Simulation summary

GeMo2O6 [Pnnm] by r²SCAN+U → total magnetic moment per atom 0.00 Bohr magnetons per atom
trigonal NTa2 [P-31m, trigonal] by r2SCAN → total magnetic moment per atom 0.00 Bohr magnetons per atom
rhombohedral CaH6Y3 [R-3m, rhombohedral] by r²SCANh → total magnetic moment per atom 0.00 Bohr magnetons per atom
orthorhombic CoMn2Y [Cmcm, orthorhombic] by r2SCAN → total magnetic moment per atom 0.00 Bohr magnetons per atom
monoclinic BaCuFeO3 [Pc, monoclinic] by r²SCAN+U → total magnetic moment per atom 0.00 Bohr magnetons per atom
orthorhombic Ir5Sc2Ta3 [Cmcm, orthorhombic] by r2SCAN → total magnetic moment per atom 0.00 Bohr magnetons per atom
monoclinic Cu4O3Zn [C2, monoclinic] by r2SCAN → total magnetic moment per atom 0.00 Bohr magnetons per atom
tetragonal S6Sb3Sc [P4/mmm, tetragonal] by r²SCAN+rVV10 → total magnetic moment per atom 0.00 Bohr magnetons per atom
cubic Ge2Ru3 [P4132, cubic] by r2SCAN → total magnetic moment per atom 0.00 Bohr magnetons per atom
triclinic F6FeZr [P-1, triclinic] by r²SCAN+U → total magnetic moment per atom 0.00 Bohr magnetons per atom
Th5AsP3 [Cm] by HSE06 → total magnetic moment per atom 0.00 Bohr magnetons per atom
triclinic Ga3S4 [P1, triclinic] by r²SCAN+rVV10 → total magnetic moment per atom 0.00 Bohr magnetons per atom
monoclinic Al2BaO6Te [Pm, monoclinic] by r2SCAN → total magnetic moment per atom 0.00 Bohr magnetons per atom
monoclinic FeIrNd2O6 [P21/c, monoclinic] by r2SCAN (remark: 4f moments left out) → total magnetic moment per atom 0.00 Bohr magnetons per atom
rhombohedral CsHgO3Te [R-3m, rhombohedral] by r2SCAN → total magnetic moment per atom 0.00 Bohr magnetons per atom
hexagonal Ag2MoPtTe6 [P-6, hexagonal] by r²SCAN+rVV10 → total magnetic moment per atom 0.00 Bohr magnetons per atom
orthorhombic FeO5ScZn2 [Pnma, orthorhombic] by r²SCAN+U → total magnetic moment per atom 0.00 Bohr magnetons per atom
orthorhombic AuLaS [Pnma, orthorhombic] by r²SCAN+rVV10 → total magnetic moment per atom 0.00 Bohr magnetons per atom
La5AsP3 [Cm] by HSE06 → total magnetic moment per atom 0.00 Bohr magnetons per atom
cubic CuTe4Ti2 [Fd-3m, cubic] by r2SCAN → total magnetic moment per atom 0.15 Bohr magnetons per atom
monoclinic B16CoFe7 [Pm, monoclinic] by r2SCAN (remark: the magnetic order is undecided) → total magnetic moment per atom 0.04 Bohr magnetons per atom
hexagonal Co3MnNi4Si4 [P63/mmc, hexagonal] by r2SCAN → total magnetic moment per atom 0.00 Bohr magnetons per atom
Ti12Mn12C5 [F-43m] by r2SCAN (remark: the magnetic order is undecided) → total magnetic moment per atom 0.35 Bohr magnetons per atom
V5Ni [Cmcm] by r2SCAN → total magnetic moment per atom 0.00 Bohr magnetons per atom
monoclinic CaIr2O5 [Pm, monoclinic] by r2SCAN → total magnetic moment per atom 0.00 Bohr magnetons per atom
Sr2RuIO6 [P21/c] by r2SCAN → total magnetic moment per atom 0.00 Bohr magnetons per atom
ZrRu2O5 [Cmcm] by r2SCAN (remark: the magnetic order is undecided) → total magnetic moment per atom 0.00 Bohr magnetons per atom
tetragonal Br4SeZn [I-4, tetragonal] by r2SCAN → total magnetic moment per atom 0.00 Bohr magnetons per atom
tetragonal LiMn2Sn [I4/mmm, tetragonal] by r2SCAN → total magnetic moment per atom 0.00 Bohr magnetons per atom
tetragonal CuMnOSe [P4/nmm, tetragonal] by r²SCAN+rVV10 → total magnetic moment per atom 0.00 Bohr magnetons per atom
monoclinic MnTe2Ti [C2/m, monoclinic] by r²SCAN+rVV10 → total magnetic moment per atom 0.47 Bohr magnetons per atom
tetragonal AgCrIr2 [P4/mmm, tetragonal] by r2SCAN → total magnetic moment per atom 0.20 Bohr magnetons per atom